DFT results

Q: What does DFT (PBEsol) give for MgMnCo2 [R-3m] (remark: doubtful)?
A: The polycrystalline shear wave velocity is 3.207 km s⁻¹ and the Debye temperature from elastic wave velocities is 467.8 K.

Q: What does DFT (PBEsol) give for URh2Si2 [P4/nmm]?
A: The polycrystalline shear wave velocity is 2.429 km s⁻¹ and the Debye temperature from elastic wave velocities is 323.4 K.

Task: estimate the DFT (PBEsol) result for PNi2GaO6 [R3, rhombohedral].
Answer: polycrystalline shear wave velocity 3.701 km s⁻¹ and Debye temperature from elastic wave velocities 595.8 K

Q: What does r2SCAN meta-GGA give for ordered TaW0.5Mo0.5Co4 [P3m1, trigonal]?
A: The polycrystalline shear wave velocity is 2.576 km s⁻¹ and the Debye temperature from elastic wave velocities is 370.0 K.

Q: What does HSE06+D3(BJ) give for tetracyanoethylene [Pm-3m, cubic]?
A: The polycrystalline shear wave velocity is 10.48 km s⁻¹ and the Debye temperature from elastic wave velocities is 1850 K.

Task: estimate the SevenNet-l3i5 (machine-learned potential) result for Zr6O3N [R32, rhombohedral] (R32 configuration, 50% heteroatomic pairs).
Answer: polycrystalline shear wave velocity 3.013 km s⁻¹ and Debye temperature from elastic wave velocities 414.2 K

Task: estimate the DFT (PBEsol) result for MgCu2SiS2Se2 [C2, monoclinic].
Answer: polycrystalline shear wave velocity 2.519 km s⁻¹ and Debye temperature from elastic wave velocities 311.0 K

Task: estimate the PET-OMat-S (machine-learned potential) result for ordered YSc0.5In0.5N2 [C2, monoclinic].
Answer: polycrystalline shear wave velocity 4.148 km s⁻¹ and Debye temperature from elastic wave velocities 574.0 K

Q: What does DFT (PBEsol) give for Fe6BGe2 [P-62m, hexagonal]?
A: The polycrystalline shear wave velocity is 3.281 km s⁻¹ and the Debye temperature from elastic wave velocities is 491.2 K.

Q: What does DFT (PBEsol) give for TiRu2Ni [P4/mmm] (on the lattice of WRu2Ni)?
A: The polycrystalline shear wave velocity is 3.241 km s⁻¹ and the Debye temperature from elastic wave velocities is 457.1 K.

Q: What does PET-OMAD-S (machine-learned potential) give for MgCdScN [R3m, rhombohedral]?
A: The polycrystalline shear wave velocity is 2.328 km s⁻¹ and the Debye temperature from elastic wave velocities is 302.7 K.

Task: estimate the r2SCAN meta-GGA result for CaMg2S3 [C2/m, monoclinic].
Answer: polycrystalline shear wave velocity 4.276 km s⁻¹ and Debye temperature from elastic wave velocities 524.4 K

Q: What does DFT-LDA give for Na2SnBr4 [Cmmm, orthorhombic]?
A: The polycrystalline shear wave velocity is 1.523 km s⁻¹ and the Debye temperature from elastic wave velocities is 166.3 K.

Task: estimate the DFT (PBEsol) result for Ca2BiTaO6 [C2/m, monoclinic].
Answer: polycrystalline shear wave velocity 2.884 km s⁻¹ and Debye temperature from elastic wave velocities 400.9 K

Task: estimate the DFT (PBEsol) result for CuAg2VS3Se [Cm].
Answer: polycrystalline shear wave velocity 1.858 km s⁻¹ and Debye temperature from elastic wave velocities 216.1 K

Q: What does DFT (PBEsol) give for Mn2Fe3Ge [P6_3/mmc, hexagonal]?
A: The polycrystalline shear wave velocity is 3.263 km s⁻¹ and the Debye temperature from elastic wave velocities is 475.3 K.